Calculated properties

Q: What does rev-vdW-DF2 give for the reaction N2H4* → NH2NH* + H* on Ru(0001) precovered with 9.8 CO per nm² (1.02 nm² cell) (remark: this method missed its lab check on clean surfaces' barriers; any barrier to entering the layer is left out)?
A: The energy of the transition state relative to the gas-phase reactant is -1.12 eV.

Task: estimate the optB88-vdW//rev-vdW-DF2 result for the reaction Ir(MeCp)(cod)* → Ir(MeCp)* + cod* on Ir(211) precovered with 1.1 (MeCp) per nm² (1.82 nm² cell, cod: 1,5-cyclooctadiene) (remark: the same calculation in rev-vdW-DF2 missed its lab check on clean surfaces' barriers; DFT didn't follow the whole path).
Answer: energy of the transition state relative to the gas-phase reactant -2.70 eV

Task: estimate the optB88-vdW//rev-vdW-DF2 result for the reaction AlH3(N(CH3)3)* → AlH3* + N(CH3)3* on Mo(110) precovered with 10.7 O per nm² (supercell area of 1.12 nm²) (remark: the same calculation in rev-vdW-DF2 missed its lab check on clean surfaces' barriers; the layer has a lower arrangement that the search missed; the layer rearranges into a higher form than its reference, and a lower one may exist; only an estimate, as no saddle converged; further bonds break past the saddle).
Answer: energy of the transition state relative to the gas-phase reactant -1.36 eV

Task: estimate the optB88-vdW//rev-vdW-DF2 result for the surface step Co(CO)3(NO)(ads) → Co(CO)2(NO)(ads) + CO(ads) on Co/Si-terminated CoSi(100) with a preadsorbed CH3 coverage of 5.1 nm⁻² (supercell area of 1.17 nm²) (remark: the same calculation in rev-vdW-DF2 missed its lab check on clean surfaces' barriers; the barrier may be too high, as the path starts above the reactants' lowest state; the layer rearranges into a higher form than its reference, and a lower one may exist; any barrier to entering the layer is left out).
Answer: energy of the transition state relative to the gas-phase reactant -1.36 eV

Task: estimate the r²SCAN+rVV10//rev-vdW-DF2 result for the reaction Si2Cl6* → 2 SiCl3* on Si-terminated tetragonal MoSi2(112) precovered with 16.9 Si per nm² (supercell area of 1.24 nm²) (remark: the same calculation in rev-vdW-DF2 missed its lab check on clean surfaces' barriers; the layer has a lower arrangement that the search missed; the surface itself rearranges; counts from the reactant's rearranged layer; a lower path, on which other bonds change too, may exist; DFT didn't follow the whole path).
Answer: energy of the transition state relative to the gas-phase reactant 0.26 eV

Task: estimate the r²SCAN+rVV10//rev-vdW-DF2 result for the reaction Ni(dmap)2* → Ni(dmap)* + dmap* on Ni/Si-terminated NiSi(111) precovered with 3.9 CH3 per nm² (1.54 nm² cell, dmap: 1-dimethylamino-2-propoxide) (remark: the same calculation in rev-vdW-DF2 missed its lab check on clean surfaces' barriers; the barrier may be far too high, as the path may not begin at the reactant's lowest pose; the saddle has no imaginary mode on a rigid slab; the layer rearranges into a higher form than its reference, and a lower one may exist; DFT didn't follow the whole path).
Answer: energy of the transition state relative to the gas-phase reactant -0.40 eV

Q: What does optB88-vdW//rev-vdW-DF2 give for the reaction HCl* → Cl* + H* on Al-terminated Al3Ti(110) precovered with 11.4 Cl per nm² (supercell area of 1.4 nm²) (remark: the same calculation in rev-vdW-DF2 missed its lab check on clean surfaces' barriers; the layer has a lower arrangement that the search missed; the surface itself rearranges; counts from the reactant's rearranged layer; the top may be too high, as its layer is in a higher form than the reactant's; may include a further rebuilding of the surface)?
A: The energy of the transition state relative to the gas-phase reactant is 0.25 eV and the energy of the transition state less that on the clean surface, both relative to the gas is 0.34 eV.

Task: estimate the RPBE//rev-vdW-DF2 result for the dissociation of SiH3N(CH3)2* into N(CH3)2* and SiH3* on the Si-terminated TaSi2(10-12) slab precovered by CH3 at 7.9 per nm² (supercell area of 1.53 nm²) (remark: the layer has a lower arrangement that the search missed; the saddle has no imaginary mode on a rigid slab; the surface itself rearranges; the layer rearranges into a higher form than its reference, and a lower one may exist).
Answer: energy of the transition state relative to the gas-phase reactant 2.91 eV

Task: estimate the r²SCAN+rVV10//rev-vdW-DF2 result for the reaction Rh(CH2CHCH2)(CO)2* → Rh(CO)2* + CH2CHCH2* on Si-terminated MnP-type RhSi(011) (axes b < a < c) precovered with 20.2 Rh per nm² (supercell area of 1.58 nm²) (remark: the same calculation in rev-vdW-DF2 missed its lab check on clean surfaces' barriers; the surface itself rearranges).
Answer: energy of the transition state relative to the gas-phase reactant -5.01 eV and energy of the transition state less that on the clean surface, both relative to the gas -2.01 eV

Q: What does RPBE//rev-vdW-DF2 give for the reaction TiCpCl3* → TiCpCl2* + Cl* on Si-terminated C54-TiSi2(111) precovered with 3.3 (Cp) per nm² (supercell area of 1.82 nm²) (remark: only an estimate, as no saddle converged)?
A: The energy of the transition state relative to the gas-phase reactant is 1.35 eV.

Task: estimate the r²SCAN+rVV10//rev-vdW-DF2 result for TaI5(ads) → TaI4(ads) + I(ads) on Al-terminated Al3Ta(110), CH3-precovered at 7.2 nm⁻² (supercell area of 1.4 nm²) (remark: the same calculation in rev-vdW-DF2 missed its lab check on clean surfaces' barriers; the layer has a lower arrangement that the search missed; the layer rearranges into a higher form than its reference, and a lower one may exist; any barrier to entering the layer is left out; only an estimate, as no saddle converged).
Answer: energy of the transition state relative to the gas-phase reactant -0.59 eV

Q: What does RPBE//rev-vdW-DF2 give for the decomposition of SiH3Cl* to SiH3* + Cl* over silicon-terminated NbSi2(10-12) with preadsorbed iodine (5.2 atoms/nm²) (supercell area of 1.53 nm²) (remark: the saddle has no imaginary mode on a rigid slab; the surface itself rearranges; the layer rearranges into a higher form than its reference, and a lower one may exist)?
A: The energy of the transition state relative to the gas-phase reactant is 0.90 eV.

Task: estimate the optB88-vdW//rev-vdW-DF2 result for the step in which adsorbed Cu(dmap)2 gives adsorbed Cu(CH3N(CH3)CH2CH(CH2)O)(dmap) and adsorbed H on Al-terminated θ-CuAl2(001) precovered by 2.7 C2H5 per square nanometre (1.83 nm² cell, dmap: 1-dimethylamino-2-propoxide) (remark: the same calculation in rev-vdW-DF2 missed its lab check on clean surfaces' barriers; the surface itself rearranges).
Answer: energy of the transition state relative to the gas-phase reactant -3.52 eV and energy of the transition state less that on the clean surface, both relative to the gas -0.36 eV

Q: What does r²SCAN+rVV10//rev-vdW-DF2 give for the reaction Al(CH3)3* → Al(CH3)2* + CH3* on Al-terminated γ-TiAl(110) precovered with 4.4 N(CH3)2 per nm² (supercell area of 1.37 nm²) (remark: the same calculation in rev-vdW-DF2 missed its lab check on clean surfaces' barriers; the saddle has no imaginary mode on a rigid slab; the layer rearranges into a higher form than its reference, and a lower one may exist; the slab's lower magnetic state isn't used)?
A: The energy of the transition state relative to the gas-phase reactant is 0.80 eV.

Task: estimate the rev-vdW-DF2 result for the reaction (CH3)2NNH2* → N(CH3)2* + NH2* on Rh(111) precovered with 2.5 Me-amd per nm² (1.57 nm² cell, Me-amd: N,N'-dimethylacetamidinate) (remark: this method missed its lab check on clean surfaces' barriers; any barrier to entering the layer is left out).
Answer: energy of the transition state relative to the gas-phase reactant -0.64 eV

Q: What does rev-vdW-DF2 give for Al(CH3)2Cl* dissociation to Al(CH3)Cl* + CH3* on Ni-precovered NiAl(110) (Al/Ni termination, 22.4 Ni adatoms nm⁻²) (supercell area of 0.94 nm²) (remark: this method missed its lab check on clean surfaces' barriers; the surface itself rearranges)?
A: The energy of the transition state relative to the gas-phase reactant is -2.22 eV and the energy of the transition state less that on the clean surface, both relative to the gas is -1.34 eV.